Relaxed structures from a DFT study of these cases:
- N on O's site with added H near the interface of amorphous Al2O3 on β-Ga2O3(-201)
- N on O's site near the interface of amorphous Al2O3 on β-Ga2O3(-201)

They can include metastable forms and reference structures, such as a clean host or a free molecule. Learned potentials proposed many of the starting structures, and made any amorphous part.

A periodic cell (Al48Ga60HNO161, charge +3, net moment 1 μB), relaxed in r2SCAN:
271
Lattice="10.5862 0 0 0.3246 10.5813 0 0 0 25.3893" pbc="T T T"
Al 0.47 9.944 0.016
Ga 5.981 8.68 0.116
Ga 3.688 6.659 0.187
Ga 9.895 2.268 0.332
Ga 7.845 0.137 0.421
Ga 1.703 4.243 0.417
O 3.387 4.86 0.833
O 5.452 6.945 0.798
O 1 2.688 1.101
O 0.403 5.519 1.079
O 7.599 9.083 1.073
O 4.78 9.94 1.125
O 9.606 0.472 1.195
O 3.902 1.909 1.243
O 6.233 4.005 1.16
O 8.393 6.116 1.169
O 6.669 1.406 1.307
O 2.627 7.678 1.285
O 10.495 8.494 1.327
O 1.868 10.43 1.314
O 8.86 3.359 1.468
Ga 6.474 5.871 1.985
Ga 4.354 3.757 2.069
Ga 3.225 9.268 2.136
Ga 2.105 1.6 2.206
Ga 1.053 7.169 2.213
Ga 8.712 8.02 2.172
Ga 5.1 0.778 2.399
Ga 7.29 2.885 2.47
Ga 9.4 4.942 2.47
Ga 10.863 10.105 2.62
O 4.969 5.295 3.132
O 2.801 3.194 3.186
O 7.155 7.328 3.16
O 3.354 0.384 3.304
O 9.909 6.716 3.258
O 5.535 2.514 3.355
O 7.692 4.605 3.388
O 2.078 6.043 3.446
O 4.284 8.194 3.434
O 1.519 8.831 3.402
O 0.67 1.065 3.496
O 9.279 9.447 3.491
O 10.54 3.959 3.6
O 6.449 10.264 3.588
O 8.32 1.79 3.679
Ga 3.802 6.487 3.912
Ga 6.006 8.507 3.933
Ga 1.691 4.356 4.042
Ga 7.812 0.107 4.15
Ga 10.045 2.271 4.071
Ga 3.231 0.529 5.129
Ga 9.778 6.894 5.106
Ga 5.406 2.657 5.182
Ga 7.596 4.748 5.212
Ga 1.425 8.953 5.221
O 4.918 0.987 5.805
O 9.281 5.236 5.768
O 0.856 7.304 5.772
O 3.093 9.463 5.808
O 7.067 3.085 5.894
O 4.26 3.85 5.944
O 1.523 4.503 5.929
O 3.682 6.614 5.861
O 8.62 8.068 5.947
O 5.863 8.65 5.868
O 2.128 1.719 5.982
O 9.944 2.404 5.953
O 6.443 5.948 5.951
O 10.821 10.165 5.951
O 7.634 0.326 6.057
Ga 6.239 10.283 6.761
Ga 0.565 1.128 6.923
Ga 8.294 2.07 6.918
Ga 2.705 3.282 6.949
Ga 4.87 5.404 6.907
Ga 1.93 6.242 6.932
Ga 7.1 7.436 6.949
Ga 4.098 8.316 6.933
Ga 10.365 4.176 6.958
Ga 9.287 9.568 6.954
O 9.353 0.752 7.921
O 0.951 2.896 7.984
O 8.827 3.574 8.024
O 3.14 5.024 7.982
O 0.417 5.655 8.04
O 5.303 7.159 7.976
O 2.566 7.771 7.984
O 7.474 9.254 7.968
O 4.805 9.968 8.039
O 1.536 0.067 8.216
O 3.795 2.215 8.188
O 5.935 4.403 8.214
O 8.133 6.434 8.24
O 10.294 8.527 8.23
Ga 3.205 0.561 8.729
Ga 7.653 4.759 8.805
Ga 9.839 6.84 8.81
Ga 1.414 8.949 8.782
O 6.907 1.827 8.862
Ga 5.273 2.903 8.939
H 5.591 10.379 9.551
Ga 9.25 0.792 9.757
Ga 0.717 3.081 9.829
Ga 2.916 5.177 9.836
Ga 5.121 7.241 9.84
Ga 7.457 9.184 9.82
N 7.561 1.73 10.049
O 0.247 1.382 10.395
O 2.433 3.486 10.382
O 4.624 5.57 10.423
O 6.844 7.589 10.408
O 9.07 9.741 10.402
O 6.069 10.36 10.417
O 3.114 0.649 10.606
O 10.157 4.271 10.647
O 1.787 6.374 10.64
O 3.962 8.431 10.614
O 1.247 9.11 10.637
O 7.447 4.8 10.679
O 9.645 6.992 10.678
O 5.172 2.834 10.759
Ga 1.308 0.281 11.616
Ga 3.432 2.455 11.687
Ga 0.268 5.807 11.689
Ga 2.428 7.873 11.678
Ga 10.088 8.722 11.708
Ga 4.524 9.953 11.696
Ga 6.371 1.656 11.774
Ga 5.61 4.586 11.762
Ga 7.856 6.676 11.752
Ga 8.674 3.888 11.852
O 1.919 1.811 12.614
O 10.669 10.302 12.615
O 7.493 0.442 12.663
O 4.71 1.138 12.688
O 9.645 2.55 12.71
O 6.938 3.295 12.736
O 4.068 3.966 12.717
O 6.294 6.082 12.707
O 8.488 8.218 12.659
O 2.831 9.619 12.677
O 1.256 4.676 12.837
O 9.087 5.49 12.816
O 0.671 7.543 12.801
O 5.672 8.903 12.781
O 3.441 6.84 12.937
Ga 9.164 0.889 13.346
Ga 0.749 3.001 13.376
Ga 7.325 9.387 13.43
Ga 2.905 5.17 13.504
Ga 5.123 7.29 13.496
Al 4.625 1.207 14.544
Al 2.745 9.742 14.467
Al 6.875 3.391 14.604
Al 0.543 7.664 14.647
Al 9.118 5.547 14.67
O 6.27 1.75 14.922
O 4.417 10.143 14.898
O 8.553 3.9 15.013
O 1.249 0.274 15.123
O 10.763 5.993 15.12
O 9.027 0.979 15.153
O 0.673 2.916 15.183
O 5.649 4.552 15.211
O 2.143 8.248 15.184
O 7.222 9.532 15.244
O 3.483 2.324 15.337
O 2.847 5.07 15.295
O 7.969 6.717 15.322
O 5.298 7.397 15.32
O 9.944 8.775 15.399
Al 1.805 1.734 16.01
Al 6.399 6.105 15.958
Al 7.249 0.709 16.132
Al 4.03 3.903 16.12
Al 9.61 2.771 16.214
Al 5.516 9.081 16.183
Al 10.46 10.377 16.177
Al 1.343 5.184 16.487
Al 8.428 8.316 16.457
O 5.576 0.183 17.01
O 7.901 2.339 16.956
Al 2.308 8.339 17.017
O 0.056 1.405 17.105
O 10.456 4.192 17.176
O 8.67 10.242 17.241
O 1.463 6.805 17.348
O 6.712 8.11 17.337
O 3.919 9.086 17.256
O 2.623 4.176 17.443
O 6.917 5.261 17.401
O 1 9.502 17.44
O 2.556 1.065 17.54
O 5.071 3.518 17.656
O 9.279 7.198 17.705
Al 4.049 0.178 17.924
Al 6.95 3.41 18.091
Al 1.026 0.465 18.298
Al 8.204 5.929 18.384
Al 3.795 4.113 18.737
Al 0.296 7.409 18.709
Al 7.771 0.497 18.87
Al 10.204 4.086 18.922
O 8.45 4.229 18.974
O 6.622 1.893 19.137
Al 6.6 8.249 19.131
O 10.674 5.734 19.554
O 2.092 7.909 19.596
O 4.362 0.441 19.663
O 4.162 5.562 19.659
O 7.465 6.789 19.73
O 4.901 8.333 19.715
O 7.527 9.604 19.73
O 0.461 2.848 19.84
O 9.14 0.67 19.899
O 10.287 8.576 19.928
O 1.158 0.164 19.956
O 3.483 2.924 19.998
Al 3.587 7.171 20.125
Al 5.213 2.056 20.274
Al 1.934 3.049 20.814
Al 1.226 9.098 20.846
Al 4.402 9.709 20.797
Al 10.524 1.259 20.915
O 5.815 3.711 20.948
Al 9.053 9.577 20.889
Al 5.026 5.29 21.332
Al 0.32 5.806 21.305
Al 7.979 6.478 21.407
O 1.657 4.643 21.659
O 9.239 5.223 21.847
O 4.075 6.848 21.808
O 2.904 9.413 21.765
O 8.645 8.012 21.931
O 10.597 10.223 21.933
O 5.405 1.464 21.971
O 1.562 1.808 21.952
O 0.91 7.31 21.993
O 6.399 6.227 22.085
O 5.526 9.308 22.096
O 9.492 2.195 22.244
O 8.141 10.525 22.336
Al 5.609 3.127 22.747
Al 6.154 0.055 22.751
O 4.29 4.391 22.755
Al 5.477 7.628 22.826
Al 8.894 3.724 22.896
Al 9.259 0.635 23.216
Al 2.65 4.75 23.152
O 7.194 3.697 23.48
Al 3.102 9.397 23.552
Al 1.74 1.71 23.671
Al 0.981 7.361 23.726
Al 8.626 8.287 23.675
O 6.919 7.956 24
O 3.054 0.519 24.105
O 2.065 3.397 24.145
O 2.187 6.11 24.221
O 9.869 7.037 24.246
O 4.264 8.14 24.2
O 1.527 8.941 24.269
O 0.239 1.025 24.369
O 5.274 2.416 24.407
O 9.746 4.119 24.433
O 9.408 9.725 24.425
O 6.2 10.493 24.515
O 8.256 1.676 24.702
Al 4.489 0.973 25.128
Al 6.825 2.882 25.117
Al 9.589 5.651 25.291

A periodic cell (Al48Ga60HNO161, charge +3, net moment 1 μB), relaxed in r2SCAN:
271
Lattice="10.5862 0 0 0.3246 10.5813 0 0 0 25.3893" pbc="T T T"
Al 0.468 9.936 0.013
Ga 5.979 8.67 0.114
Ga 3.687 6.648 0.185
Ga 9.895 2.256 0.331
Ga 7.839 0.127 0.413
Ga 1.703 4.229 0.421
O 3.385 4.85 0.837
O 5.452 6.933 0.795
O 0.998 2.674 1.105
O 0.403 5.508 1.081
O 7.598 9.074 1.073
O 4.778 9.93 1.119
O 9.602 0.46 1.194
O 3.901 1.899 1.241
O 6.233 3.997 1.159
O 8.397 6.107 1.166
O 6.669 1.397 1.306
O 2.624 7.665 1.283
O 10.489 8.48 1.324
O 1.865 10.417 1.314
O 8.858 3.351 1.461
Ga 6.474 5.858 1.981
Ga 4.353 3.745 2.069
Ga 3.226 9.256 2.13
Ga 2.103 1.585 2.208
Ga 1.051 7.156 2.212
Ga 8.711 8.004 2.164
Ga 5.096 0.769 2.395
Ga 7.29 2.876 2.466
Ga 9.403 4.928 2.467
Ga 10.858 10.09 2.616
O 4.969 5.282 3.133
O 2.801 3.18 3.186
O 7.159 7.312 3.155
O 3.35 0.372 3.3
O 9.907 6.701 3.261
O 5.535 2.503 3.353
O 7.694 4.594 3.383
O 4.285 8.179 3.422
O 1.507 8.809 3.396
O 0.668 1.044 3.499
O 2.073 6.032 3.455
O 9.278 9.432 3.499
O 10.542 3.944 3.6
O 6.445 10.251 3.575
O 8.324 1.784 3.672
Ga 3.8 6.474 3.909
Ga 6.007 8.492 3.921
Ga 1.692 4.341 4.045
Ga 7.806 0.102 4.126
Ga 10.05 2.256 4.075
Ga 3.226 0.507 5.129
Ga 9.771 6.873 5.107
Ga 5.4 2.64 5.181
Ga 7.593 4.732 5.205
Ga 1.417 8.928 5.211
O 4.919 0.965 5.792
O 9.278 5.216 5.767
O 0.834 7.297 5.802
O 5.883 8.619 5.844
O 3.086 9.431 5.773
O 7.066 3.068 5.884
O 1.525 4.482 5.934
O 3.675 6.593 5.857
O 7.641 0.314 6.038
O 2.125 1.702 5.978
O 9.955 2.383 5.956
O 4.255 3.826 5.954
O 6.443 5.924 5.953
O 8.63 8.044 5.984
O 10.833 10.134 5.987
Ga 6.222 10.255 6.75
Ga 8.296 2.061 6.903
Ga 4.868 5.381 6.913
Ga 1.936 6.21 6.92
Ga 4.088 8.303 6.922
Ga 9.257 9.585 6.915
Ga 0.592 1.104 6.95
Ga 2.713 3.245 6.972
Ga 10.37 4.153 6.95
Ga 7.083 7.418 6.956
O 9.364 0.746 7.919
O 0.957 2.885 7.991
O 8.83 3.561 8.02
O 3.136 5 7.99
O 0.412 5.646 8.034
O 5.296 7.124 7.961
O 2.545 7.742 7.975
O 7.452 9.29 7.971
O 4.773 9.863 7.962
O 1.586 0.045 8.236
O 3.81 2.151 8.19
O 5.926 4.373 8.215
O 8.123 6.42 8.243
O 10.23 8.572 8.357
Ga 3.301 0.474 8.779
O 6.928 1.836 8.838
Ga 7.639 4.738 8.796
Ga 9.826 6.788 8.821
Ga 1.452 8.938 8.797
Ga 5.266 2.869 8.947
H 9.548 9.185 9.429
Ga 9.252 0.906 9.744
Ga 0.74 3.099 9.84
Ga 2.926 5.186 9.849
Ga 5.115 7.249 9.826
Ga 7.183 9.392 9.811
N 7.58 1.79 10.029
O 9.063 9.706 10.214
O 0.257 1.397 10.393
O 2.447 3.496 10.394
O 4.631 5.587 10.426
O 6.82 7.695 10.376
O 3.074 0.652 10.627
O 10.153 4.281 10.641
O 1.786 6.383 10.649
O 3.952 8.454 10.584
O 1.216 9.1 10.644
O 6.067 10.58 10.599
O 7.456 4.852 10.668
O 9.648 7.013 10.681
O 5.171 2.855 10.764
Ga 1.323 0.29 11.617
Ga 6.318 1.556 11.707
Ga 3.437 2.465 11.722
Ga 0.263 5.804 11.699
Ga 7.836 6.714 11.695
Ga 2.446 7.885 11.683
Ga 4.556 9.983 11.658
Ga 5.619 4.578 11.764
Ga 10.11 8.7 11.782
Ga 8.649 3.905 11.86
O 1.902 1.826 12.621
O 8.471 8.253 12.619
O 10.638 10.329 12.568
O 7.526 0.454 12.658
O 4.665 1.188 12.733
O 9.649 2.573 12.707
O 6.934 3.295 12.713
O 4.067 3.992 12.723
O 6.299 6.105 12.679
O 2.828 9.618 12.674
O 1.258 4.69 12.845
O 9.086 5.512 12.808
O 0.674 7.542 12.832
O 5.654 8.916 12.801
O 3.444 6.854 12.94
Ga 9.166 0.923 13.358
Ga 0.746 3.018 13.386
Ga 7.311 9.415 13.42
Ga 2.907 5.186 13.513
Ga 5.13 7.295 13.498
Al 2.754 9.742 14.466
Al 4.621 1.219 14.562
Al 6.866 3.393 14.571
Al 9.113 5.548 14.661
Al 0.556 7.653 14.681
O 6.275 1.756 14.932
O 4.417 10.15 14.918
O 8.543 3.899 15.009
O 1.249 0.272 15.117
O 10.758 5.982 15.129
O 9.038 0.989 15.163
O 0.672 2.921 15.192
O 5.647 4.555 15.2
O 2.155 8.248 15.195
O 7.227 9.538 15.239
O 2.845 5.079 15.303
O 7.97 6.722 15.316
O 5.299 7.395 15.323
O 3.478 2.333 15.352
O 9.95 8.776 15.398
Al 1.802 1.732 16.013
Al 6.401 6.101 15.95
Al 7.252 0.712 16.135
Al 4.029 3.91 16.123
Al 9.607 2.769 16.218
Al 5.519 9.082 16.184
Al 10.464 10.377 16.18
Al 1.339 5.178 16.494
Al 8.428 8.319 16.453
O 5.585 0.183 17.017
O 7.913 2.33 16.976
Al 2.318 8.338 17.029
O 0.065 1.404 17.108
O 10.45 4.19 17.183
O 8.677 10.24 17.238
O 1.46 6.806 17.346
O 6.717 8.115 17.336
O 3.928 9.083 17.268
O 2.62 4.179 17.45
O 6.921 5.259 17.394
O 1.005 9.5 17.443
O 2.561 1.061 17.542
O 5.071 3.524 17.656
O 9.28 7.199 17.702
Al 4.055 0.177 17.927
Al 6.951 3.411 18.092
Al 1.033 0.463 18.299
Al 8.204 5.931 18.379
Al 3.795 4.114 18.739
Al 0.294 7.408 18.705
Al 7.772 0.504 18.865
Al 10.199 4.085 18.927
O 8.445 4.234 18.981
O 6.62 1.896 19.141
Al 6.603 8.252 19.128
O 10.675 5.734 19.554
O 2.097 7.91 19.592
O 4.363 0.44 19.667
O 4.163 5.561 19.663
O 7.466 6.791 19.727
O 4.906 8.331 19.719
O 7.529 9.608 19.728
O 0.459 2.848 19.845
O 9.141 0.67 19.897
O 10.29 8.576 19.927
O 1.16 0.164 19.958
O 3.483 2.923 20
Al 3.59 7.17 20.126
Al 5.213 2.055 20.276
Al 1.934 3.047 20.814
Al 1.228 9.097 20.845
Al 4.404 9.708 20.799
Al 10.525 1.258 20.914
Al 9.053 9.577 20.885
O 5.814 3.709 20.953
Al 5.025 5.288 21.334
Al 0.321 5.804 21.305
Al 7.98 6.474 21.401
O 1.657 4.639 21.661
O 9.24 5.22 21.846
O 4.075 6.847 21.811
O 2.905 9.41 21.765
O 8.646 8.009 21.928
O 10.597 10.221 21.932
O 5.405 1.462 21.974
O 1.564 1.806 21.953
O 0.913 7.307 21.991
O 6.401 6.224 22.082
O 5.526 9.307 22.1
O 9.493 2.191 22.245
O 8.142 10.522 22.334
Al 5.609 3.125 22.748
Al 6.156 0.053 22.75
O 4.291 4.39 22.76
Al 5.479 7.625 22.825
Al 8.896 3.721 22.894
Al 9.26 0.63 23.213
Al 2.649 4.743 23.154
O 7.196 3.693 23.482
Al 3.105 9.392 23.551
Al 1.741 1.703 23.671
Al 0.984 7.355 23.724
Al 8.628 8.279 23.671
O 6.921 7.95 24
O 3.056 0.513 24.104
O 2.066 3.389 24.148
O 2.189 6.105 24.222
O 9.872 7.03 24.244
O 4.267 8.136 24.201
O 1.529 8.935 24.268
O 0.24 1.018 24.369
O 5.276 2.412 24.408
O 9.75 4.113 24.431
O 9.407 9.717 24.422
O 6.207 10.489 24.517
O 8.257 1.669 24.7
Al 4.491 0.968 25.126
Al 6.829 2.877 25.115
Al 9.592 5.644 25.288

A periodic cell (Al48Ga60HNO161, charge +3, net moment 1 μB), relaxed in r2SCAN:
271
Lattice="10.5862 0 0 0.3246 10.5813 0 0 0 25.3893" pbc="T T T"
Al 0.466 9.942 0.011
Ga 5.978 8.678 0.11
Ga 3.686 6.659 0.18
Ga 9.897 2.266 0.329
Ga 7.84 0.133 0.414
Ga 1.705 4.24 0.413
O 3.388 4.859 0.832
O 5.451 6.943 0.793
O 1.002 2.687 1.106
O 0.4 5.513 1.081
O 7.597 9.079 1.073
O 4.778 9.942 1.122
O 9.604 0.468 1.194
O 3.911 1.91 1.247
O 6.24 4 1.163
O 8.392 6.106 1.168
O 6.673 1.401 1.318
O 2.625 7.678 1.28
O 10.49 8.487 1.319
O 1.866 10.433 1.317
O 8.871 3.348 1.484
Ga 6.474 5.868 1.974
Ga 4.359 3.756 2.064
Ga 3.224 9.268 2.131
Ga 2.106 1.599 2.209
Ga 1.051 7.17 2.208
Ga 8.713 8.011 2.16
Ga 5.1 0.78 2.403
Ga 7.297 2.876 2.473
Ga 9.407 4.934 2.471
Ga 10.862 10.107 2.614
O 4.972 5.294 3.127
O 2.81 3.19 3.182
O 7.159 7.318 3.152
O 3.354 0.39 3.308
O 9.905 6.707 3.258
O 5.553 2.513 3.375
O 7.7 4.59 3.397
O 2.077 6.04 3.435
O 4.285 8.192 3.417
O 1.508 8.827 3.392
O 0.663 1.066 3.506
O 9.284 9.437 3.487
O 10.542 3.958 3.624
O 6.451 10.259 3.579
O 8.319 1.792 3.71
Ga 3.8 6.489 3.898
Ga 6.007 8.502 3.913
Ga 1.703 4.352 4.029
Ga 7.815 0.094 4.135
Ga 10.045 2.27 4.096
Ga 3.229 0.526 5.138
Ga 9.768 6.898 5.103
Ga 5.428 2.644 5.203
Ga 7.596 4.744 5.211
Ga 1.403 8.961 5.21
O 4.929 0.974 5.805
O 9.273 5.237 5.786
O 3.67 6.608 5.846
O 0.849 7.303 5.759
O 5.872 8.635 5.837
O 3.078 9.449 5.768
O 4.266 3.832 5.946
O 1.548 4.494 5.92
O 8.616 8.074 5.944
O 7.641 0.31 6.044
O 2.119 1.726 5.979
O 9.919 2.447 5.998
O 7.087 3.091 5.967
O 6.441 5.932 5.951
O 10.815 10.183 5.964
Ga 6.223 10.257 6.774
Ga 8.276 1.979 6.897
Ga 10.439 4.197 6.885
Ga 4.846 5.406 6.892
Ga 1.93 6.25 6.931
Ga 7.071 7.461 6.921
Ga 4.078 8.319 6.922
Ga 0.597 1.115 6.968
Ga 2.733 3.255 6.974
Ga 9.28 9.56 6.966
O 9.38 0.776 7.932
O 0.934 2.898 8.004
O 3.123 5.003 7.979
O 0.397 5.669 8.007
O 5.292 7.125 7.955
O 2.559 7.755 7.978
O 7.458 9.301 7.974
O 4.766 9.862 7.955
O 1.599 0.057 8.226
O 3.823 2.149 8.188
O 8.821 3.717 8.153
O 5.883 4.379 8.2
O 8.113 6.496 8.21
O 10.309 8.542 8.22
Ga 3.31 0.469 8.788
O 6.986 1.868 8.805
Ga 7.479 4.933 8.84
Ga 9.829 6.864 8.791
Ga 1.432 8.953 8.786
Ga 5.291 2.845 8.948
H 9.312 3.643 9.007
Ga 9.272 0.737 9.78
Ga 2.937 5.172 9.844
Ga 5.104 7.26 9.824
Ga 7.279 9.355 9.849
Ga 0.82 2.995 9.885
N 7.636 1.778 10.003
O 0.279 1.316 10.393
O 2.497 3.468 10.392
O 4.642 5.577 10.416
O 6.816 7.66 10.379
O 9.011 9.714 10.38
O 3.091 0.642 10.63
O 10.109 4.162 10.552
O 1.776 6.349 10.631
O 3.938 8.442 10.584
O 1.224 9.083 10.633
O 6.082 10.548 10.58
O 7.439 4.859 10.685
O 9.631 6.957 10.653
O 5.201 2.834 10.76
Ga 1.328 0.249 11.643
Ga 4.573 9.957 11.644
Ga 6.339 1.505 11.679
Ga 3.464 2.425 11.733
Ga 0.24 5.799 11.676
Ga 7.821 6.694 11.718
Ga 2.417 7.869 11.675
Ga 10.057 8.717 11.688
Ga 5.611 4.56 11.778
Ga 8.64 3.854 11.86
O 1.906 1.81 12.613
O 10.66 10.282 12.608
O 7.506 0.445 12.714
O 4.678 1.169 12.73
O 9.653 2.534 12.702
O 6.94 3.278 12.707
O 4.061 3.971 12.719
O 6.287 6.08 12.702
O 8.48 8.196 12.655
O 2.84 9.6 12.672
O 1.238 4.654 12.792
O 9.095 5.465 12.785
O 0.654 7.528 12.784
O 5.655 8.89 12.798
O 3.43 6.83 12.923
Ga 9.175 0.879 13.359
Ga 0.743 2.99 13.385
Ga 7.317 9.377 13.422
Ga 2.88 5.165 13.487
Ga 5.11 7.278 13.499
Al 2.757 9.732 14.46
Al 4.628 1.201 14.559
Al 6.869 3.375 14.567
Al 9.116 5.53 14.649
Al 0.539 7.656 14.631
O 6.274 1.746 14.944
O 4.422 10.133 14.915
O 8.546 3.883 15.003
O 1.257 0.263 15.118
O 10.761 5.981 15.103
O 9.043 0.981 15.166
O 0.676 2.911 15.189
O 5.647 4.537 15.194
O 2.142 8.236 15.171
O 7.227 9.516 15.243
O 3.481 2.317 15.346
O 2.832 5.055 15.277
O 7.971 6.7 15.308
O 5.293 7.378 15.323
O 9.946 8.768 15.392
Al 6.401 6.082 15.94
Al 1.807 1.722 16.012
Al 7.255 0.698 16.132
Al 4.028 3.898 16.109
Al 9.608 2.753 16.214
Al 5.52 9.066 16.182
Al 10.463 10.365 16.18
Al 8.427 8.308 16.446
Al 1.337 5.173 16.478
O 5.587 0.165 17.021
O 7.918 2.317 16.981
Al 2.311 8.325 17.001
O 0.07 1.394 17.108
O 10.451 4.184 17.174
O 8.678 10.229 17.239
O 1.463 6.796 17.341
O 6.717 8.101 17.335
O 3.921 9.069 17.259
O 2.625 4.178 17.436
O 6.92 5.249 17.389
O 1.005 9.485 17.439
O 2.565 1.05 17.541
O 5.071 3.516 17.65
O 9.28 7.191 17.697
Al 4.055 0.162 17.924
Al 6.951 3.404 18.087
Al 1.037 0.449 18.294
Al 8.2 5.926 18.373
Al 3.796 4.111 18.729
Al 0.296 7.406 18.699
Al 7.77 0.501 18.86
Al 10.199 4.084 18.919
O 8.446 4.231 18.977
O 6.616 1.893 19.141
Al 6.603 8.248 19.124
O 10.674 5.732 19.55
O 2.09 7.901 19.599
O 4.359 0.436 19.665
O 4.164 5.557 19.658
O 7.465 6.786 19.724
O 4.904 8.329 19.717
O 7.525 9.605 19.726
O 0.456 2.848 19.842
O 9.134 0.668 19.899
O 10.286 8.572 19.923
O 1.155 0.159 19.955
O 3.481 2.923 19.994
Al 3.588 7.166 20.12
Al 5.208 2.052 20.273
Al 1.932 3.048 20.808
Al 1.224 9.091 20.843
Al 4.401 9.704 20.796
Al 10.522 1.257 20.908
Al 9.05 9.576 20.879
O 5.811 3.707 20.953
Al 5.025 5.287 21.33
Al 0.32 5.805 21.299
Al 7.979 6.474 21.398
O 1.656 4.641 21.657
O 9.24 5.221 21.847
O 4.073 6.845 21.807
O 2.901 9.411 21.765
O 1.563 1.807 21.949
O 8.643 8.009 21.925
O 10.595 10.221 21.931
O 5.401 1.462 21.974
O 0.907 7.308 21.993
O 6.4 6.224 22.081
O 5.521 9.307 22.1
O 9.491 2.192 22.245
O 8.139 10.52 22.337
Al 6.152 0.053 22.749
Al 5.606 3.125 22.745
O 4.29 4.392 22.759
Al 5.477 7.624 22.821
Al 8.893 3.722 22.893
Al 2.648 4.748 23.149
Al 9.26 0.63 23.208
O 7.193 3.695 23.48
Al 3.102 9.395 23.549
Al 1.74 1.707 23.666
Al 0.979 7.359 23.723
Al 8.624 8.286 23.666
O 6.918 7.954 23.998
O 3.054 0.517 24.107
O 2.063 3.394 24.144
O 2.183 6.107 24.222
O 9.866 7.035 24.245
O 4.263 8.138 24.199
O 1.526 8.939 24.268
O 0.239 1.024 24.369
O 5.273 2.414 24.41
O 9.741 4.112 24.437
O 9.405 9.723 24.423
O 6.205 10.493 24.517
O 8.254 1.677 24.706
Al 4.489 0.97 25.129
Al 6.826 2.882 25.112
Al 9.588 5.648 25.288
